Calculated properties

formula & symmetry & system & method & remark & result \\
\hline
amorphous InGaZnO4 of low density (4.75 g/cm³) & - & In atom (bonded to 5 O at 2.11 to 2.24 Å), defect-free, quenched sample 8 & r2SCAN with semicore states & such values missed their lab check, which had only other elements; a learned potential made the glass & ¹¹⁵In nuclear quadrupole coupling constant (C_Q) 234 MHz \\
gas-phase reaction SbH2(OMe) → SbH + MeOH & - & - & transition-state theory on CCSD(T)//PBE0-D3(BJ) & not checked against measurements; the products need a change of spin & log10 k∞ (s⁻¹) at 200 °C -7.9; log10 k∞ (s⁻¹) at 300 °C -4.1; log10 k∞ (s⁻¹) at 400 °C -1.5 \\
SiC & P63mc & interstitial Si at the Si core of the basal 90° Shockley partial, 4H polytype, Burgers vector 1/3⟨1-100⟩, line along ⟨11-20⟩, glide plane (0001), core structure: glide set, with the double-period reconstruction, one defect per 12.3 Å of line & HSE06 on r2SCAN geometries & not checked against measurements & bulk defect level (+2/0) above E_v 2.17 eV \\
normal In-O bond near the interface of a-Al2O3 on a-InGaZn4O7 & - & 2.0 Å into the amorphous InGaZn4O7 from interface 2, total charge 0, reaction: among the atoms of In-O + HF, a step that breaks In-O, Zn-F, Zn-O, Zn-O, O-H and Al-O and forms In-F, Zn-O, Zn-O, Zn-F, O-Al, Al-O and O-H & RPBE & one path at one site in one model; not checked against measurements & IS energy referenced to the separated reactants, neutral site and gas-phase HF 0.96 eV; ΔE_FS vs. neutral site + HF(g) 0.62 eV \\
bare Cu(111) & - & reaction [CH2O3S]H* + RuO4 → [CH2O3S]ORuO2(OH)* at a full inhibitor layer of methanesulfonic acid (bound by MeSO3H → CH3SO3* + ½ H2; 5.4 per nm²), 1.48 nm² cell, gas at 10 Pa & transition-state theory on rev-vdW-DF2//r2SCAN+rVV10 & not checked against measurements; an unconfirmed saddle; the adsorbed precursor is ionized, so this holds only at about one per cell; the reference layer relaxed to a lower form; with estimated vibrations & Arrhenius activation energy of the surface reaction starting from the adsorbed state at 250 °C 1.43 eV; base-10 logarithm of the unimolecular rate constant from the adsorbed state in s⁻¹ at 250 °C -2.3 \\
gas-phase dissociative ionization e⁻ + GeH2(NMe2)2 → GeH2(NMe2)⁺ + NMe2 + 2 e⁻ & - & - & ωB97M-V//ωB97X-D3(BJ) & not checked against measurements & thermochemical onset at 0 K 9.42 eV \\
β-Ga2O3 & C2/m & interstitial Ta & r2SCAN with HSE06 band edges & a lower state may be missing; an unsure finite-size correction & zero-phonon line (ZPL) for hole capture at q = +3 2.34 eV; relaxation energy for hole capture in charge state +3 1.32 eV; average phonon energy for hole capture in charge state +3 55 meV; crossing-point barrier for nonradiative multiphonon hole capture by the center in charge state +3 0.19 eV; full width at half maximum of the emission band at 300 K for hole capture at charge +3 0.72 eV \\
hydroxylated α-Al2O3(0001) surface with 15.3 bridging OH groups per nm² & - & band of the O-H stretch of OH bonded to two Al (one mode per cell) at the reacting site after the step O-H* + Hf(MeCp)2Me(OMe) → O-Hf(MeCp)2(OMe)* + CH4, 1.4 nm² surface cell & GGA-PBEsol & such values missed their lab check in r2SCAN+rVV10; the product may have lower forms & harmonic vibrational wavenumber ν̃ 3659 cm⁻¹ \\
pristine monoclinic HfO2(-111) & - & recoil ejection of O from the surface, 10.77 eV O recoil perpendicular to and away from the surface, site 0.46 Å below the outermost atom, 3 O–Hf surface bonds, cell area 1.31 nm², 0 K, one run & r2SCAN molecular dynamics & - & kinetic energy of the oxygen atom's motion normal to the surface at 4.81 fs into the trajectory 9.59 eV; kinetic energy of the oxygen atom's motion normal to the surface at 10.15 fs into the trajectory 6.87 eV; kinetic energy of the oxygen atom's motion normal to the surface at 15.52 fs into the trajectory 4.47 eV; kinetic energy of the oxygen atom's motion normal to the surface at 23.76 fs into the trajectory 2.64 eV; kinetic energy of the oxygen atom's motion normal to the surface at 33.86 fs into the trajectory 1.93 eV; kinetic energy of the oxygen atom's motion normal to the surface at 43.55 fs into the trajectory 1.48 eV \\
Ca–Cr pair (neutral atoms, isolated) & - & lowest of the calculated electronic states & scalar-relativistic r2SCAN & - & energy of the next electron configuration found above the lowest at 2.6 Å separation 0.66 eV \\
*CH2 + *O → *CH + *OH on Ru(10-15) & - & - & rev-vdW-DF2 & - & C-H bond length in the transition state (breaking bond) 1.34 Å; forming H-O bond distance at the TS 1.35 Å; rigid-slab imaginary frequency at the first-order saddle point, given as a positive number 1409 cm⁻¹; net Bader charge of the adsorbate at the transition state -1.13 e; ΔE_ZPE‡ for the forward reaction -0.13 eV \\
zinc-blende GeSi & F-43m & B on Ge's site, ordered model, charge -1, no free-carrier scattering, 1e20 defects/cm³ & r2SCAN + T-matrix and Boltzmann transport & this method missed its lab check on dopants that give free carriers; the real, disordered material conducts heat much less well & phonon thermal conductivity at 300 K with mean free paths limited to 20 nm by boundary scattering 8.07 W m⁻¹ K⁻¹; phonon thermal conductivity at 300 K with mean free paths limited to 100 nm by boundary scattering 18.3 W m⁻¹ K⁻¹; phonon thermal conductivity at 300 K with mean free paths limited to 1000 nm by boundary scattering 41.1 W m⁻¹ K⁻¹ \\
vapor-phase SiH2 insertion into a bond of CoCl2 producing Co(SiH2Cl)Cl & - & - & collision theory for hard spheres 5 Å across & not checked against measurements; no saddle was found, and the real rate may be far lower; may be far slower at low pressure & log10 rate constant (upper bound, cm3 molecule-1 s-1, 100 °C, high-P limit) -9.4; log10 rate constant (upper bound, cm3 molecule-1 s-1, 200 °C, high-P limit) -9.3; log10 rate constant (upper bound, cm3 molecule-1 s-1, 300 °C, high-P limit) -9.3; log10 rate constant (upper bound, cm3 molecule-1 s-1, 400 °C, high-P limit) -9.2 \\
CH3CHCHC(CH3)O on Si-terminated CoSi2(111) & - & - & detailed balance with unit sticking on r2SCAN+rVV10//rev-vdW-DF2 & the same calculation in rev-vdW-DF2 missed its lab check on binding energies & lg(k_des/s⁻¹) at T = 200 °C -2.0; lg(k_des/s⁻¹) at T = 300 °C 1.7; lg(k_des/s⁻¹) at T = 400 °C 4.3 \\
transformation of CH3COOH + Si(OH)(OSiH3)3 into Si(OSiH3)3(OC(O)(CH3)) + H2O with H2O as the solvent & - & solutes in molecular (undissociated) form, 1 M in pure water, implicit solvation only & ωB97M-V/C-PCM//B3LYP-D4 & checked against only a few measurements & free energy of reaction ΔG_r (T = 25 °C) 21.8 kJ mol⁻¹ \\
the reaction CH3CO* + O* → CH2CO* + OH* on Mo(110) & - & - & optB88-vdW//rev-vdW-DF2 & the same calculation in rev-vdW-DF2 missed its lab check & ΔE‡ from the separately adsorbed reactants 1.47 eV \\
single Mo impurity on a lattice site in the uppermost plane of the stepped (211) surface of Rh & - & - & r2SCAN+rVV10 on rescaled rev-vdW-DF2 geometries & the same calculation in rev-vdW-DF2 missed its lab check on pure metals; the slab may have a lower magnetic state & reaction energy ΔE for host + Mo(s) → Mo-substituted host + Rh(s) -0.21 eV; seg. energy (ref. like site at depth 4.5 Å, negative favors this site) 0.63 eV \\
anatase cell of 16 TiO2 units with 1 Al and 1 Sb occupying Ti positions & - & lowest-energy configuration found, zero stress, space group Pmm2, ideal anatase axes a ≤ b & LDA & not checked against measurements; includes local shifts around the defects & average a-axis polar displacement of titanium atoms 0.000 Å; mean polar displacement Δ_Ti along b 0.000 Å; mean polar off-centring of titanium along the c axis 0.006 Å; ionic polarization calculated from formal charges 0.5 μC/cm² \\
rutile TiO2 with 2 Al for Ti and 1 O vacancy in 16 formula units & - & lowest arrangement found, (001) film clamped to the lattice of RuO2, space group Fmm2, the ideal rutile cell's axes a ≤ b & LDA & not checked against measurements; the rutile cell can't hold a distortion that may lower it; functionals disagree on whether it's polar; the cell is polar, so this may be a frozen ferroelectric's response; undoped rutile TiO2 comes out much too soft; includes local shifts around the defects & ionic polarization calculated from formal charges 7.4 μC/cm² \\
the reaction cyclo[CH(SiI3)CHCHCHCH]* → (Cp)* + SiI3* on Si-terminated PtSi(011) (axes b < a < c) & - & - & harmonic transition-state theory on rev-vdW-DF2 & this method missed its lab check on barriers & log10 k_fwd (s⁻¹) at 200 °C 1.1; log10 k_fwd (s⁻¹) at 300 °C 3.3; log10 k_fwd (s⁻¹) at 400 °C 5.0; log10 γ at 300 °C, γ = reaction probability per gas-surface collision 0.0 \\
wurtzite BeO & - & substitutional lithium on the beryllium site (Li_Be), most stable configuration of each charge state & HSE & not checked against measurements & relaxation volume in charge state -1 with the Fermi level at the valence band maximum 5.2 Å3; ΔV_rel (q = -1, E_F = E_C) -2.8 Å3; strain derivative of the defect formation energy, dE_f/dε, for biaxial tension in the (001) plane, q = -1, E_F at the VBM -187 meV/%; strain derivative of the defect formation energy under uniaxial tension along [100], charge state -1, Fermi level at the VBM -70 meV/% \\
the gas-phase dissociative ionization e⁻ + BCl2(AsH3) → BCl2 + AsH3⁺ + 2 e⁻ & - & - & PBE0-D3(BJ)//ωB97X-D3(BJ) & not checked against measurements & thermochemical onset at 0 K 10.26 eV \\
the product complex of the gas-phase ligand exchange MoOF4 + BH3 → MoH(O)F3 + BH2F & - & singlet & ωB97X-D3(BJ) & - & d(B–F) for the bond formed by the reaction 1.44 Å; bond order (Mayer) of the B–F bond formed on going from reactants to products 0.79 \\
gas-phase dissociative ionization e⁻ + Si(vinyl)3 → Si(vinyl)2 + C2H3⁺ + 2 e⁻ & - & - & r2SCAN-D4//ωB97X-D3(BJ) & not checked against measurements & thermochemical onset at 0 K 11.91 eV \\